We ran HSE06 on LiGaPaCl6 in P-31c and found that its theoretical band gap is 3.4 eV. We ran r2SCAN on the Co-Cu-Sn compound CoCuSn6 in R-3, #148 and found that its theoretical band gap is 0.0 eV. We ran r2SCAN on La3PtIn3Ge2 (lanthanum platinum indium germanide) in P-62m, #189 and found that its theoretical band gap is 0.0 eV. We ran HSE06 on HgMn5Br12 (mercury manganese bromide) in C2/m, #12 and found that its theoretical band gap is 3.2 eV. When Y6FeSi2S14 in P3, #143 is calculated with HSE06, the theoretical band gap is 2.8 eV. When SrYAgSeS2 in Cmcm, #63 is calculated with HSE06, the theoretical band gap is 2.5 eV. When LiAgHg2Br6 (lithium silver mercury bromide) in R-3, #148 is calculated with r2SCAN+rVV10, the theoretical band gap is 1.6 eV. We ran HSE06 on AcPa2NpO8 (actinium protactinium neptunium oxide) in I-4m2, #119 and found that its theoretical band gap is 1.1 eV. We ran r2SCAN+rVV10 on Fr2SnPoS2 in C2/m, #12 and found that its theoretical band gap is 1.4 eV. We ran r2SCAN on the La-Au-Al compound La4Au3Al in Pmm2, #25 and found that its theoretical band gap is 0.0 eV. When Ba2Cu2IrO6 (barium copper iridium oxide) in R-3m, #166 is calculated with HSE06, the theoretical band gap is 0.6 eV. We ran r2SCAN on the Sc-Cu-Ag compound Sc3Cu2Ag in P4/mmm, #123 and found that its theoretical band gap is 0.0 eV. We ran HSE06 on Rb3Am(PO4)2 in P-3m1, #164 and found that its theoretical band gap is 3.5 eV. We ran HSE06 on Mg2MnN3 in Cmc21 and found that its theoretical band gap is 1.9 eV. When Ti3Ni12Si (titanium nickel silicide) in P4/mmm, #123 is calculated with r2SCAN, the theoretical band gap is 0.0 eV. When C22H42Cl4N4Pd in C2/m, #12 is calculated with HSE06, the theoretical band gap is 3.6 eV. We ran r2SCAN on Cu2U3S7 (copper uranium sulfide) in P63, #173 and found that its theoretical band gap is 0.4 eV. We ran HSE06 on FrCuS3 in C2/c and found that its theoretical band gap is 1.9 eV. When KAcTe2 in R-3m is calculated with HSE06, the theoretical band gap is 2.5 eV. We ran HSE06 on CsCeCrO4 (cesium cerium chromium oxide) in Imma, #74 and found that its theoretical band gap is 2.4 eV. We ran HSE06 on C18H8BrClF2O3 in P-1 and found that its theoretical band gap is 2.9 eV. We ran HSE06 on Na2RhH5 in Pnma and found that its theoretical band gap is 4.0 eV. We ran HSE06 on KLaTe2 (potassium lanthanum telluride) in R-3m, #166 and found that its theoretical band gap is 2.2 eV. We ran HSE06 on Bi24V2O41 (bismuth vanadium oxide) in P222, #16 and found that its theoretical band gap is 2.8 eV.